Simulation summary

When the reaction O-BCl(OH)* + H2O → O-B(OH)2* + HCl (co-reactant's ligand exchange; following O-H* + BCl3 → O-BCl2* + HCl and then O-BCl2* + H2O → O-BCl(OH)* + HCl; the grafted B is bonded to one O of the surface) on α-cristobalite SiO2(101) with 4.9 single silanols per nm² (1.63 nm² cell) is calculated with rev-vdW-DF2//r2SCAN+rVV10 (remark: r2SCAN+rVV10 missed its lab check on barriers), the intrinsic activation energy (adsorbed state to transition state) is 0.43 eV, the energy of the transition state with respect to the infinitely separated reactants is -0.26 eV, the ΔE‡_rev (adsorbed products → TS) is 0.58 eV and the largest energy rise from any state to any later state along the reaction coordinate, including product desorption is 0.45 eV.
We ran DD-r2SCAN on the complex formed by a Mg atom occupying an Al lattice site and a Mg atom occupying an Al lattice site (MgAl–MgAl) in α-aluminium oxide (R-3c) (minimum-energy configuration at every charge state) (remark: the spin is unsure; the supercell may bias an open shell's anisotropy; not checked against measurements) and found that its change in formation energy per unit tensile biaxial strain in the (001) plane for charge state +1 with the Fermi level at the valence band maximum is -229 meV/%, its lowest slope of formation energy vs. tensile strain among defect orientations, uniaxial stress along [100], charge +1, Fermi level at the valence band maximum is -109 meV/% and its maximum strain derivative of the defect formation energy over orientations, uniaxial tension along [100], charge state +1, Fermi level at the VBM is -45 meV/%.